When the aqueous cleavage of the Si-N bond of Si(NH2)3-N(SiH3)2 (a cluster model of silicon nitride) by water (helped by NH3) (3 further explicit waters, etchant at 1 mol/L, associative path) is calculated with ωB97M-V/SMD//B3LYP-D4 (remark: this method missed its lab check; ωB97M-V's Si-N barriers are far below those from measured etch rates), the gas-phase electronic energy term in the Gibbs free energy barrier ΔG‡ at 25 °C is 35.1 kJ mol⁻¹, the implicit solvation contribution to the free energy barrier at 25 °C is -40.9 kJ mol⁻¹, the vibrational zero-point term in the activation Gibbs energy at T = 25 °C is 15.5 kJ mol⁻¹, the thermal enthalpy correction to ΔG‡ (excluding ZPE) at 25 °C is -10.1 kJ mol⁻¹ and the entropic component of the activation free energy (−TΔS, 25 °C) is 76.0 kJ mol⁻¹.
When Si–H bond cleavage in the silicon cluster model SiH(SiH3)2-H by OH⁻ in aqueous solution (4 further explicit waters, etchant at 1 mol/L, associative path) is calculated with ωB97M-V/SMD//B3LYP-D4 (remark: this method missed its lab check), the gas-phase electronic energy term in the Gibbs free energy barrier ΔG‡ at 25 °C is -33.5 kJ mol⁻¹, the implicit solvation contribution to the free energy barrier at 25 °C is 44.1 kJ mol⁻¹, the vibrational zero-point term in the activation Gibbs energy at T = 25 °C is 5.7 kJ mol⁻¹, the thermal enthalpy correction to ΔG‡ (excluding ZPE) at 25 °C is -1.9 kJ mol⁻¹ and the entropic component of the activation free energy (−TΔS, 25 °C) is 54.9 kJ mol⁻¹.
We ran ωB97M-V/SMD//B3LYP-D4 on the Si–N bond-breaking reaction between HCl and Si(NHSiH3)3-NH2 (silicon nitride in the cluster approximation) under aqueous conditions (3 further explicit waters, etchant at 1 mol/L, its parts already together, associative path) (remark: this method missed its lab check; ωB97M-V's Si-N barriers are far below those from measured etch rates) and found that its gas-phase electronic energy term in the Gibbs free energy barrier ΔG‡ at 25 °C is 17.3 kJ mol⁻¹, its implicit solvation contribution to the free energy barrier at 25 °C is 36.7 kJ mol⁻¹, its vibrational zero-point term in the activation Gibbs energy at T = 25 °C is -2.5 kJ mol⁻¹, its thermal enthalpy correction to ΔG‡ (excluding ZPE) at 25 °C is -0.7 kJ mol⁻¹ and its entropic component of the activation free energy (−TΔS, 25 °C) is 4.7 kJ mol⁻¹.
When the aqueous cleavage of the Si-N bond of Si(OH)3-N(SiH3)2 (a cluster model of silicon nitride) by two HF (3 further explicit waters, etchant at 1 mol/L, its parts already together, associative path) is calculated with ωB97M-V/SMD//B3LYP-D4 (remark: this method missed its lab check; ωB97M-V's Si-N barriers are far below those from measured etch rates), the gas-phase electronic energy term in the Gibbs free energy barrier ΔG‡ at 25 °C is 32.7 kJ mol⁻¹, the implicit solvation contribution to the free energy barrier at 25 °C is -42.1 kJ mol⁻¹, the vibrational zero-point term in the activation Gibbs energy at T = 25 °C is 14.6 kJ mol⁻¹, the thermal enthalpy correction to ΔG‡ (excluding ZPE) at 25 °C is -2.2 kJ mol⁻¹ and the entropic component of the activation free energy (−TΔS, 25 °C) is 59.8 kJ mol⁻¹.